Computed values

Hf2CTe (space group R-3m)
functional: hybrid DFT (HSE06)
density of states within about 0.2 eV of the Fermi level: 0.280 states/eV per atom
mean Fermi velocity: 3.900 10⁵ m/s

TaIrPtZn (space group I-4m2)
functional: hybrid DFT (HSE06)
density of states within about 0.2 eV of the Fermi level: 0.073 states/eV per atom
shear modulus (Hill average): 107.4 GPa
Young's modulus (Hill average): 283.3 GPa
elastic constant C11: 331.4 GPa
elastic constant C12: 234.9 GPa
elastic constant C13: 194.8 GPa

Al2RuCu (space group Fm-3m), lattice parameters set to Ti2RuCu values
functional: DFT (LDA)
density of states within about 0.2 eV of the Fermi level: 0.417 states/eV per atom
mean Fermi velocity: 6.735 10⁵ m/s

Ti2Bi (space group I4/mmm), +3% biaxial strain in the (100) plane
functional: MS0
density of states within about 0.2 eV of the Fermi level: 1.077 states/eV per atom

Sc3SeS2 (space group Immm)
functional: hybrid DFT (HSE06)
density of states within about 0.2 eV of the Fermi level: 0.411 states/eV per atom
shear modulus (Hill average): 54.21 GPa
Young's modulus (Hill average): 137.9 GPa
Poisson's ratio (Hill average): 0.272
longitudinal speed of sound in a polycrystal: 6.424 km/s
transverse speed of sound in a polycrystal: 3.595 km/s

romarchite (stannous oxide), -2% axial strain in the [110] direction
functional: v2-sregTM
density of states within about 0.2 eV of the Fermi level: 0.051 states/eV per atom

ScMoSnN (space group P-3m1)
functional: r²SCAN-L
density of states within about 0.2 eV of the Fermi level: 0.573 states/eV per atom

VRh3 (space group Pm-3m), +1.5% uniaxial strain along [111], other dimensions held
functional: OFR2
density of states within about 0.2 eV of the Fermi level: 0.588 states/eV per atom
mean Fermi velocity: 4.857 10⁵ m/s
energy relative to the unstrained cell: 5.009 meV/atom
uniaxial stress, positive in tension: 8.077 GPa